First-principles data

PET-OMat-S (machine-learned potential) predicts that tetragonal ZrScAg8 in P4/m has a transverse speed of sound in a polycrystal of 1.947 km/s and an elastic Debye temperature of 247.2 K.
AM05 predicts that orthorhombic KLi2F3 in Immm has a transverse speed of sound in a polycrystal of 3.430 km/s and an elastic Debye temperature of 498.5 K.
DFT (PBEsol) gives monoclinic InCuSnS3 in P2_1/m a transverse speed of sound in a polycrystal of 1.480 km/s and an elastic Debye temperature of 183.7 K.
PET-OMat-S (machine-learned potential) predicts that monoclinic Mg4PtAu3Ga2 in C2 has a transverse speed of sound in a polycrystal of 1.800 km/s and an elastic Debye temperature of 225.3 K.